Computed values

At the HSE06 level, a Ni_Rh center (site 1 of 2) in hexagonal Co7Rh3 in P-6m2 (Ni doping level: 16.7%) shows a N(E) within ~0.4 eV of EF of 0.378 states/eV per atom, a spin polarization P close to the Fermi level of -28.06 %, a M_tot per cell of 29.49 μ_B and a max. atomic spin moment ms of 2.166 μ_B.
At the r2SCAN level, tetragonal InRh2Hf2 in P4/mbm shows a volume per atom of 18.4 A^3/atom.
According to PBEsol, the (10-10) face of trigonal Ni7Ti5 in P-3m1 (8.2-Å-thick slab) has a work function of 4.22 eV.
At the HSE06 level, the (100) face of monoclinic Ni2Pt4Fe3 in C2/m (15.7-Å-thick slab) shows a N(E) within ~0.2 eV of EF of 0.320 states/eV per atom and a spin polarization P close to the Fermi level of -35.45 %.
At the r2SCAN level, orthorhombic Ti3NbZr2Ge2Si in Amm2 shows a formation enthalpy of -0.80 eV atom⁻¹.
According to r2SCAN, cubic AuW in Pm-3m has a N(E) within ~0.2 eV of EF of 1.188 states/eV per atom and a ⟨vF⟩ of 3.828 10⁵ m/s.
At the HISS level, a neutral Vac_Al center in rhombohedral ordered PdIn0.75Al0.25 in R3 (32 atoms/cell) shows a N(E) within ~0.4 eV of EF of 0.305 states/eV per atom.
At the r2SCAN level, triclinic BaI4 in P-1 shows a formation enthalpy of -1.43 eV atom⁻¹.
According to AM05, a neutral Sn-on-Y antisite in Mg2YSnN in P4/mmm (30-atom cell) has a N(E) within ~0.4 eV of EF of 0.160 states/eV per atom.
According to OFR2, a neutral Ga-on-P antisite in Fe5GaP in P4/mmm (28-atom cell) has a N(E) within ~0.4 eV of EF of 0.586 states/eV per atom, a spin polarization P close to the Fermi level of -60.04 %, a M_tot per cell of 42.01 μ_B and a max. atomic spin moment ms of 2.328 μ_B.
According to r2SCAN, the (100) face of orthorhombic lanthanum monogermanide in Cmcm (9.1-Å-thick slab) has a surface energy of 1.26 J m⁻².
According to r2SCAN+rVV10, NbTi2Se6 in C2/m has a volume per atom of 22.6 A^3/atom.
According to PBEsol, a neutral Vac_Sc center in trigonal Al3Sc2YN6 in P-3m1 (48 atoms/cell) (remark: doubtful: the moment doesn't fit the electron count, so bands are partly filled on this k-mesh) has a M_tot per cell of 1.648 μ_B and a max. atomic spin moment ms of 0.233 μ_B.
At the HSE06 level, orthorhombic Rb2K4AsBi in Amm2 shows an a of 10.59 Å, a cell length b of 6.214 Å, a unit-cell edge length c of 10.75 Å, a calculated density of 2.870 g/cm³, an avg. NN distance rNN of 3.480 Å and an As–neighbour distance averaged over the 11 closest atoms of 3.768 Å.
According to PBEsol+DMFT, cubic V6GeSb in Pm-3 has a largest screened d-shell local moment in the paramagnetic phase of 0.240 μ_B and a largest instantaneous d-electron local moment of 1.899 μ_B.
At the OFR2 level, an Y_Lu center in hexagonal Co3LuB2 in P6/mmm (1 out of 6) (remark: doubtful: it includes the strain energy of another functional's geometry) shows a substitution energy E_sub of 0.23 eV.